Calculated properties

1. zeta-niobium pentoxide, interstitial Cl: DD-RSH-CAM (remark: a lower state may be missing; an unsure finite-size correction; this method missed its lab check) transition level above valence band (+5/+1) 2.10 eV, transition level below conduction band (+5/+1) 2.87 eV
2. vacancy on the Mo sublattice paired with a neighbouring H adatom in free-standing monolayer 2H-MoS₂: r2SCAN+rVV10 (remark: such values missed their lab check) transition level above valence band (+1/0) 0.13 eV, transition level below conduction band (+1/0) 1.64 eV, transition level relative to the vacuum level (+1/0) -6.03 eV, transition level above valence band (0/-1) 1.08 eV, transition level below conduction band (0/-1) 0.68 eV, transition level relative to the vacuum level (0/-1) -5.08 eV
3. monoclinic hafnium oxide, Rh at the Hf position, net spin moment: 0 μB for charge -1, 1 μB for charge -2: HISS (remark: this method missed its lab check) transition level above valence band (-1/-2) 4.66 eV, transition level below conduction band (-1/-2) 1.92 eV
4. GaAl7N8 [Cm], Mg on Al's site, an ordered alloy, on the 2a site with 4 N neighbours at a mean 1.90 Å: DD-RSH-CAM (remark: this method missed its lab check) transition level above valence band (0/-1) 1.23 eV, transition level below conduction band (0/-1) 4.76 eV
5. N interstitial within a freestanding 2H-MoSe₂ monolayer: dielectric-dependent range-separated hybrid r2SCAN (remark: the same atoms are lower as another defect; such values missed their lab check) transition level above valence band (+1/0) 0.54 eV, transition level below conduction band (+1/0) 1.90 eV, transition level relative to the vacuum level (+1/0) -5.45 eV, transition level above valence band (0/-1) 2.30 eV, transition level below conduction band (0/-1) 0.14 eV, transition level relative to the vacuum level (0/-1) -3.69 eV
6. ferroelectric orthorhombic zirconia, Si at the O position, 4a site, nearest neighbours 3 Zr + 1 O, d_avg = 2.23 Å: r2SCAN with HSE06 band edges (remark: a charge may not be stable; the host's gap may be too narrow) transition level above valence band (+2/+1) 3.84 eV, transition level below conduction band (+2/+1) 1.66 eV, transition level above valence band (+1/0) 3.87 eV, transition level below conduction band (+1/0) 1.63 eV
7. 4H-silicon carbide [P6₃mc], Ni at the Si position, Si_h site, net magnetic moment 3 μB when the charge is -1 and 2 μB when it is -2: HSE06 transition level above valence band (-1/-2) 2.27 eV, transition level below conduction band (-1/-2) 0.87 eV
8. β-silicon nitride [P6₃/m], Zr at the Si position, net spin moment: 1 μB for charge -1, 0 μB for charge -2: HSE06 transition level above valence band (-1/-2) 5.12 eV, transition level below conduction band (-1/-2) 0.64 eV
9. diamond cubic silicon [Fd3̄m], single vacancy neighboring interstitial H, global-minimum configuration found for each charge state: r2SCAN (remark: the spin is unsure) transition level above valence band (0/-1) 0.55 eV, pressure coefficient of the transition level's height above the valence band (0/-1) 5 meV/GPa, pressure coefficient of the transition level's depth below the conduction band (0/-1) -23 meV/GPa
10. sinoite (disilicon dinitride oxide), B at the O position: r2SCAN with HSE06 band edges (remark: the host's gap may be too narrow) transition level above valence band (+1/0) 2.33 eV, transition level below conduction band (+1/0) 4.29 eV, transition level above valence band (0/-1) 3.69 eV, transition level below conduction band (0/-1) 2.93 eV, transition level above valence band (-1/-2) 5.36 eV, transition level below conduction band (-1/-2) 1.26 eV
11. diamond-cubic Ge [Fd-3m], interstitial H, net spin 0 μB at charge +1 and 1 μB at charge 0: DD-r2SCAN (remark: one charge is never the lowest (negative U); depends on the cell's size) transition level above valence band (+1/0) 0.59 eV, transition level below conduction band (+1/0) 0.12 eV
12. hexagonal La2O3 [P-3m1], Bi on La's site, in its lowest form at each charge: DD-r2SCAN (remark: not checked against measurements) transition level above valence band (+2/0) 1.78 eV, pressure coefficient of the transition level's height above the valence band (+2/0) -12 meV/GPa, pressure coefficient of the transition level's depth below the conduction band (+2/0) 15 meV/GPa
13. α-quartz silica [P3₂21], Pd at the Si position, net spin moment: 0 μB for charge -2, 1 μB for charge -3: HISS (remark: an unsure charge correction; a lower state was found; this method missed its lab check) transition level above valence band (-2/-3) 8.57 eV, transition level below conduction band (-2/-3) 0.41 eV
14. Ag adatom on free-standing phosphorene: HSE06 (remark: such values missed their lab check) transition level above valence band (+1/0) 0.93 eV, transition level below conduction band (+1/0) 0.66 eV, transition level relative to the vacuum level (+1/0) -4.52 eV
15. gamma-indium monoselenide [R3m], interstitial F: HSE06 + a hydrogenic model with r2SCAN's band mass (remark: a lower state may be missing; this method missed its lab check) transition level above valence band (0/-1) 0.04 eV, transition level below conduction band (0/-1) 1.12 eV
16. Al₇BN₈ [Cm], Ge at the Al position, ordered alloy, Wyckoff position 4b, coordinated by 4 N at an average distance of 1.88 Å: HSE06 (remark: a charge may not be stable; the carriers may be the host's own; the host's gap may be too narrow; this method missed its lab check) transition level above valence band (-1/-2) 5.04 eV, transition level below conduction band (-1/-2) 0.01 eV
17. cubic gallium arsenide, interstitial Zn: DD-RSH-CAM (remark: a lower state may be missing; spin-orbit coupling matters here, and is left out; this method missed its lab check) transition level above valence band (+2/+1) 1.05 eV, transition level below conduction band (+2/+1) 0.53 eV, transition level above valence band (+1/0) 1.30 eV, transition level below conduction band (+1/0) 0.27 eV
18. wurtzite zinc oxide [P6₃mc], Re at the Zn position: HSE06 (remark: spin-orbit coupling matters here, and is left out; less sure for a partly filled d or f shell; a charge may not be stable; the host's gap may be too narrow) transition level above valence band (+4/+3) 0.04 eV, transition level below conduction band (+4/+3) 2.51 eV
19. IGZO [P2/m], Se at the O position, ordered cation arrangement, O site bonded to 2 Ga and 2 Zn at 2.03 Å on average, net magnetization 0 μB (q = +2), 1 μB (q = +1): r2SCAN (remark: one charge is never the lowest (negative U); this method missed its lab check) transition level above valence band (+2/+1) 0.20 eV, transition level below conduction band (+2/+1) 1.59 eV
20. C40 molybdenum disilicide, interstitial Cl: r2SCAN with HSE06 band edges (remark: an unsure finite-size correction; a lower state may be missing; this method missed its lab check) transition level above valence band (+1/-1) 0.34 eV, transition level below conduction band (+1/-1) 0.20 eV
21. rhombohedral barium titanate, B at the Ba position: HSE06 (remark: not converged with the cell's size; the host's gap is unsure; this method missed its lab check) transition level above valence band (+1/0) 3.46 eV, transition level below conduction band (+1/0) 0.83 eV
22. cubic Y2O3 [Ia-3], interstitial Ru: DD-RSH-CAM (remark: a lower state may be missing; less sure for a partly filled d or f shell; the carriers may be the host's own; a charge may not be stable; the host's gap may be too wide; this method missed its lab check) transition level above valence band (+4/+3) 1.58 eV, transition level below conduction band (+4/+3) 5.50 eV
23. ordered Sc₀.₁₂₅Al₀.₈₇₅N [Cm], interstitial Ni, alloy with an ordered atomic arrangement: r2SCAN with HSE06 band edges (remark: a lower state may be missing; less sure for a partly filled d or f shell; an unsure finite-size correction; the carriers may be the host's own; a charge may not be stable; the host's gap may be too narrow) transition level above valence band (+3/+2) 0.38 eV, transition level below conduction band (+3/+2) 4.96 eV
24. a vacancy of As beside a vacancy of As in free-standing monolayer arsenene (buckled honeycomb): dielectric-dependent range-separated hybrid r2SCAN (remark: such values missed their lab check) transition level above valence band (-1/-2) 3.19 eV, transition level below conduction band (-1/-2) -0.11 eV, transition level relative to the vacuum level (-1/-2) -3.10 eV